Q: What does MACE-MPA-0 (machine-learned potential) give for Cu2RhCo4Ni (P4/mmm)?
A: The second-order elastic constant C44 is 125.4 GPa, the Voigt-Reuss-Hill Poisson ratio ν_VRH is 0.285, the polycrystalline longitudinal elastic wave velocity vl is 5.723 km s⁻¹, the speed of sound (shear waves, polycrystal) is 3.137 km s⁻¹ and the Debye temperature from elastic wave velocities is 459.4 K.

Q: What does GGA-PBEsol give for Cd₃Hg₂S₃Te₂ (I4̄m2)?
A: The second-order elastic constant C44 is 15.98 GPa, the Voigt-Reuss-Hill Poisson ratio ν_VRH is 0.380, the polycrystalline longitudinal elastic wave velocity vl is 3.315 km s⁻¹, the speed of sound (shear waves, polycrystal) is 1.456 km s⁻¹ and the Debye temperature from elastic wave velocities is 160.1 K.

Task: estimate the r²SCAN result for Mn₆CN₂ (P3̄1m) (under 10 GPa pressure) (remark: doubtful).
Answer: second-order elastic constant C44 130.9 GPa, Voigt-Reuss-Hill Poisson ratio ν_VRH 0.286, polycrystalline longitudinal elastic wave velocity vl 7.410 km s⁻¹, speed of sound (shear waves, polycrystal) 4.058 km s⁻¹ and Debye temperature from elastic wave velocities 634.3 K

Task: estimate the MACE-MPA-0 (machine-learned potential) result for Hf4N2O5 (I4cm).
Answer: second-order elastic constant C44 84.72 GPa, Voigt-Reuss-Hill Poisson ratio ν_VRH 0.283, polycrystalline longitudinal elastic wave velocity vl 5.851 km s⁻¹, speed of sound (shear waves, polycrystal) 3.220 km s⁻¹ and Debye temperature from elastic wave velocities 469.8 K